* second transition state in the aqueous cleavage of the Hf-O bond of Hf(OH)3-OHf(OH)3 (a cluster model of HfO2) by H2O2 (keeping its O-O bond), 3 further explicit waters, etchant at 1 mol/L, a path on which the metal first binds the new group; at this point: H transfer: ωB97M-V/SMD//B3LYP-D4 WBI of the Hf–O bond to the leaving group 0.45, net atomic charge of the hafnium centre from intrinsic atomic orbitals 1.72 e, partial charge on the leaving oxygen from intrinsic atomic orbital analysis -0.82 e
* the first transition state in the aqueous cleavage of the Hf-O bond of Hf(OH)3-OTi(OH)3 (a cluster model of doped or mixed HfO2) by HF2⁻, 3 further explicit waters, etchant at 1 mol/L, a path on which the metal first binds the new group; at this point: Hf-F forms: ωB97M-V/SMD//B3LYP-D4 (remark: the vibrations don't confirm a saddle) WBI of the Hf–O bond to the leaving group 0.77, net atomic charge of the hafnium centre from intrinsic atomic orbitals 1.79 e, partial charge on the leaving oxygen from intrinsic atomic orbital analysis -0.80 e, Wiberg bond order of the Hf–F bond being formed 0.07
* third transition state in the aqueous cleavage of the Hf-O bond of Hf(OH)3-OHf(OH)3 (a cluster model of HfO2) by acetic acid, 3 further explicit waters, etchant at 1 mol/L, a path on which the metal first binds the new group; at this point: Hf-O breaks: ωB97M-V/SMD//B3LYP-D4 WBI of the Hf–O bond to the leaving group 0.11, net atomic charge of the hafnium centre from intrinsic atomic orbitals 1.77 e, partial charge on the leaving oxygen from intrinsic atomic orbital analysis -0.69 e
* fourth transition state in the aqueous cleavage of the Hf-O bond of Hf(OH)3-OHf(OH)3 (a cluster model of HfO2) by HF2⁻, no further explicit waters, etchant at 1 mol/L, a path on which the metal first binds the new group; at this point: Hf-O breaks: ωB97M-V/SMD//B3LYP-D4 WBI of the Hf–O bond to the leaving group 0.10, net atomic charge of the hafnium centre from intrinsic atomic orbitals 1.81 e, partial charge on the leaving oxygen from intrinsic atomic orbital analysis -0.86 e
* second transition state for Hf–O bond cleavage in the HfO₂ cluster model Hf(OH)₃-OHf(OH)₃ by HF and H₃O⁺ in aqueous solution, 3 further explicit waters, etchant at 1 mol/L, its parts already together, a path on which the metal first binds the new group; at this point: Hf-O breaks: ωB97M-V/SMD//B3LYP-D4 WBI of the Hf–O bond to the leaving group 0.05, net atomic charge of the hafnium centre from intrinsic atomic orbitals 1.86 e, partial charge on the leaving oxygen from intrinsic atomic orbital analysis -0.83 e
* the first transition state in the aqueous cleavage of the Hf-O bond of Hf(OH)3-OHf(OH)3 (a cluster model of HfO2) by HO2⁻ (keeping its O-O bond), 3 further explicit waters, etchant at 1 mol/L, a path on which the metal first binds the new group; at this point: Hf-O forms: ωB97M-V/SMD//B3LYP-D4 WBI of the Hf–O bond to the leaving group 0.49, net atomic charge of the hafnium centre from intrinsic atomic orbitals 1.78 e, partial charge on the leaving oxygen from intrinsic atomic orbital analysis -0.82 e, Wiberg bond order of the Hf–O bond being formed 0.03
* first transition state in the aqueous cleavage of the Hf-O bond of Hf(OH)3-OHf(OH)3 (a cluster model of HfO2) by HF2⁻ with NH4⁺, 3 further explicit waters, etchant at 1 mol/L, its parts already together, a path on which the metal first binds the new group; at this point: Hf-F forms: ωB97M-V/SMD//B3LYP-D4 WBI of the Hf–O bond to the leaving group 0.54, net atomic charge of the hafnium centre from intrinsic atomic orbitals 1.78 e, partial charge on the leaving oxygen from intrinsic atomic orbital analysis -0.81 e, Wiberg bond order of the Hf–F bond being formed 0.07
* intermediate formed during Hf–O scission of the HfO₂ model cluster Hf(OH)₃-OHf(OH)₃ by aqueous HCl, 3 further explicit waters, etchant at 1 mol/L, its parts already together, a path on which the metal first binds the new group; at this point: with the bond whole and a new group other than water on the metal: ωB97M-V/SMD//B3LYP-D4 WBI of the Hf–O bond to the leaving group 0.44, net atomic charge of the hafnium centre from intrinsic atomic orbitals 1.62 e, partial charge on the leaving oxygen from intrinsic atomic orbital analysis -0.82 e, Hf-Cl WBO (newly formed bond) 0.60
* the first transition state in the aqueous cleavage of the Hf-O bond of HfF3-OSi(OH)3 (a cluster model of a silicate of Hf) by F⁻, 3 further explicit waters, etchant at 1 mol/L, a path on which the metal first binds the new group; at this point: Hf-F forms: ωB97M-V/SMD//B3LYP-D4 WBI of the Hf–O bond to the leaving group 0.70, net atomic charge of the hafnium centre from intrinsic atomic orbitals 1.84 e, partial charge on the leaving oxygen from intrinsic atomic orbital analysis -0.99 e, Wiberg bond order of the Hf–F bond being formed 0.11
* the first intermediate in the aqueous cleavage of the Hf-O bond of Hf(OH)3-OZr(OH)3 (a cluster model of doped or mixed HfO2) by HF2⁻, 3 further explicit waters, etchant at 1 mol/L, a path on which the metal first binds the new group; at this point: with the bond whole and a new group other than water on the metal: ωB97M-V/SMD//B3LYP-D4 WBI of the Hf–O bond to the leaving group 0.78, net atomic charge of the hafnium centre from intrinsic atomic orbitals 1.73 e, partial charge on the leaving oxygen from intrinsic atomic orbital analysis -0.87 e, Hf-F WBO (newly formed bond) 0.59
* the transition state in the aqueous cleavage of the Hf-O bond of Hf(OH)3-OHf(OH)3 (a cluster model of HfO2) by acid hydrolysis with H3O⁺, no further explicit waters, etchant at 1 mol/L, hydrolysis; at this point: Hf-O breaks: ωB97M-V/SMD//B3LYP-D4 WBI of the Hf–O bond to the leaving group 0.04, net atomic charge of the hafnium centre from intrinsic atomic orbitals 1.93 e, partial charge on the leaving oxygen from intrinsic atomic orbital analysis -0.84 e